compound & space group & theory & result \\
\hline
C$_{10}$H$_{17}$NO$_3$S & P$\bar{1}$, no. 2 & r2SCAN+rVV10 shifted to the HSE06 gap & index of refraction at 23° to the b-axis for a wavelength of 589 nm 1.58; refractive index n at 31° from [100] (λ = 589 nm) 1.76; refractive index (589 nm, 19° from c) 1.80 \\
Cs$_3$Rb(SeO$_3$)$_2$ & P$\bar{3}$m1, no. 164 & r2SCAN+rVV10 shifted to the HSE06 gap & refractive index at 589 nm (E ⊥ c) 1.74; RI at 589 nm (along c) 1.66 \\
Rb2ThUN4 & P2/m & r2SCAN shifted to the HSE06 gap & refractive index (589 nm, nearly ⊥ ab plane) 2.26; refractive index for 589 nm light polarised parallel to the b-axis 2.73; refractive index n at 5° from [100] (λ = 589 nm) 2.78 \\
Tl3Mn2USe6 & C2/m & r2SCAN+rVV10 shifted to the HSE06 gap & refractive index for 589 nm light polarised parallel to the b-axis 2.58; n(589 nm) nearly ⊥ bc 2.84; refractive index (589 nm, 6° from c) 3.42 \\
Li$_4$InTcO$_6$ & C2, no. 5 & r2SCAN shifted to the HSE06 gap & refractive index n at 28° from [100] (λ = 589 nm) 2.86; index of refraction at 35° to the b-axis for a wavelength of 589 nm 0.78; refractive index (589 nm, 36° from c) 1.42 \\
AgPtScO$_4$ & Imma, no. 74 & r2SCAN shifted to the HSE06 gap & a-axis refractive index at 589 nm 2.61; refractive index for 589 nm light polarised parallel to the b-axis 2.53; RI at 589 nm (along c) 2.50 \\
Mn(NH2SO3)2·4H2O & P21/c & r2SCAN+U+rVV10 shifted to the HSE06 gap & refractive index for 589 nm light polarised parallel to the b-axis 1.56; refractive index n at 7° from [100] (λ = 589 nm) 1.58; refractive index (589 nm, nearly ⊥ ab plane) 1.60 \\
Ba$_2$TiSe$_4$ & P2$_1$/m, no. 11 & r2SCAN+rVV10 shifted to the HSE06 gap & refractive index (589 nm, nearly ⊥ ab plane) 2.62; refractive index n at 7° from [100] (λ = 589 nm) 2.65; refractive index for 589 nm light polarised parallel to the b-axis 2.70 \\
Sn$_3$Se$_2$S$_2$ & C2/m, no. 12 & r2SCAN+rVV10 shifted to the HSE06 gap & refractive index (589 nm, 47° from c) 3.33; refractive index n at 21° from [100] (λ = 589 nm) 3.44; refractive index for 589 nm light polarised parallel to the b-axis 3.48 \\
DyWO4Cl & C2/m & r2SCAN shifted to the HSE06 gap & refractive index for 589 nm light polarised parallel to the b-axis 1.86; refractive index (589 nm, 4° from c) 1.96; n(589 nm) nearly ⊥ bc 1.96 \\
K$_2$BrF$_8$ & C2/m, no. 12 & r2SCAN shifted to the HSE06 gap & refractive index for 589 nm light polarised parallel to the b-axis 1.54; refractive index n at 24° from [100] (λ = 589 nm) 1.55; refractive index (589 nm, 47° from c) 1.69 \\
La$_4$O$_4$ICl$_3$ & P4mm, no. 99 & r2SCAN shifted to the HSE06 gap with spin–orbit coupling & refractive index at 589 nm (E ⊥ c) 2.08; RI at 589 nm (along c) 2.04 \\